Computed values

[AM05] HfNi4P2 (P42/mnm), neutral P-on-Ni antisite, 28-atom cell: density of states within about 0.4 eV of the Fermi energy = 0.588 states/eV per atom
[r2SCAN] RhK2CsO2 (I4/mmm), neutral K on the Cs site (KCs), 30-atom supercell, referenced to the pure elements: defect formation enthalpy ΔHf = 0.12 eV
[HSE06] double perovskite NbCoSr2O6 (Fm-3m), neutral Sr vacancy (VSr), periodic cell with 40 atoms: calculated largest energy gap near the Fermi level = 2.747 eV, calculated energy gap between occupied and unoccupied states = 0.000 eV, total spin magnetic moment of the cell = 2 μ_B, largest local magnetic moment (spin contribution) = 0.123 μ_B
[HSE06] TaLi7O6 (R3), Co substituting for Li (CoLi) (site 1 of 3), substitution level 1/14 (remark: doubtful: it includes the strain energy of another functional's geometry): energy of substitution = 2.69 eV
[r2SCAN+rVV10] Pb6S3Se2Te (P-3m1), neutral Se vacancy (VSe), periodic cell with 36 atoms: calculated largest energy gap near the Fermi level = 0.549 eV, calculated energy gap between occupied and unoccupied states = 0.549 eV
[r2SCAN+rVV10] SnTaTi2 (P42/mmc), Mn substituting for Ti (MnTi), substitution level 1/16: spin polarization near the Fermi level = -3.63 %, largest local magnetic moment (spin contribution) = 3.593 μ_B
[rVV10] In4Se3S (P2/m), two-dimensional structure, 1 monolayer: calculated direct band gap = 1.453 eV
[HSE06] GaMo4Se8 (F-43m), Zn substituting for Ga (ZnGa), substitution level 1/4: total spin magnetic moment of the cell = 4.999 μ_B, largest local magnetic moment (spin contribution) = 0.357 μ_B
[PBEsol] Y4AsP2Sb (Cmmm): E_f = -1.49 eV atom⁻¹
[r2SCAN] AlIn5P6 (C2), neutral In vacancy (VIn) (site 2 of 3), 36-atom supercell, referenced to the pure elements: defect formation enthalpy ΔHf = 5.00 eV
[r2SCAN] Sn2GeSi (110) surface (I-42d), hydrogen-terminated film, 4.3 Å thick: ionization potential (IP) = 5.07 eV
[HSE06] ZnCdMg2Se4 (I-42m): length of lattice vector a = 5.953 Å, c-axis length = 11.80 Å, calculated density = 4.307 g/cm3, mean distance to the closest neighbouring atom = 2.525 Å, minimum interatomic distance = 2.479 Å
[HISS] HgCdSe2 (010) surface (Cm), film thickness 6.5 Å: calculated direct band gap = 2.113 eV
[r2SCAN] Sn2Se3 (010) surface (Pnma), film thickness 8.0 Å (remark: doubtful: the cells may differ in a second way, such as a distortion that only some of them made, so their differences needn't come from the stated change): E_vac − E_CBM = 3.86 eV
[HSE06] SnFeMn2 (110) surface (F-43m), film thickness 4.2 Å: net spin moment = 2.83 μ_B/atom
[r2SCAN] Ni3IrSi4 (R3), Mn substituting for Ni (MnNi), substitution level 1/12: density of states within about 0.4 eV of the Fermi energy = 0.291 states/eV per atom
[DSH] FeCa2SbO6 (P21/c), neutral Sb on the Fe site (SbFe), periodic cell with 40 atoms (remark: not the ground state; doubtful): calculated largest energy gap near the Fermi level = 1.862 eV
[r2SCAN] In2Sn (C2/m), (110) surface, 8.4 Å film: density of states within about 0.2 eV of the Fermi energy = 0.372 states/eV per atom
[PBEsol+DMFT] Fe2BaSi2 (100) surface (I4/mmm), film thickness 8.1 Å: calculated band-gap energy = 0.00 eV
[PBEsol] Al9Cu2Ag2Ni2 (P3m1), Fe substituting for Cu (FeCu) (site 2 of 2), substitution level 1/6: energy of substitution = -0.82 eV
[r2SCAN+rVV10] SnMg2SiP4 (100) surface (I-4), film thickness 11.6 Å: surface energy = 1.16 J/m^2
[HSE06] MoUC2 (100) surface (Pnma), film thickness 11.2 Å: calculated band-gap energy = 0.00 eV
[HSE06] RhIr2Fe (100) surface (I4/mmm), film thickness 7.6 Å (remark: doubtful: it includes the strain energy of another functional's geometry): surface energy = 2.82 J/m^2
[r2SCAN] SrAg5Se4 (Immm), (100) surface, 6.3 Å film: surface energy = 0.47 J/m^2
[HSE06] Ni4YAs2 (001) surface (P42/mnm), film thickness 9.3 Å (remark: doubtful: it includes the strain energy of another functional's geometry): surface energy = 1.63 J/m^2
[HSE06] Zn5Pd4Hf (101) surface (P4/mmm), film thickness 12.1 Å: E_vac − EF = 4.19 eV
[PET-MAD-S 1.6+D3(BJ) (machine-learned potential)] In4Ga2As5Sb (P2), Al substituting for In, 1 in 8: energy of substitution = -0.35 eV
[r2SCAN] Zn5Cu4Ba2 (001) surface (C2/m), film thickness 18.7 Å: E_vac − EF = 3.09 eV
[PBEsol] AlMo2Ti (110) surface (F-43m), film thickness 6.6 Å: density of states within about 0.2 eV of the Fermi energy = 0.819 states/eV per atom
[mBEEF] CsRb3Cu2P2 (Pm): calculated largest energy gap near the Fermi level = 1.410 eV, calculated energy gap between occupied and unoccupied states = 1.410 eV
[HLE17] CdAg2P2S6 (C2/c) (remark: doubtful): direction-averaged hole mass mh (harmonic mean) = 1.689 m_0
[PBEsol] BiGd6O12 (R-3), neutral interstitial Cu (Cu_i), periodic cell with 38 atoms: displacement d_max of the most displaced host atom = 0.142 Å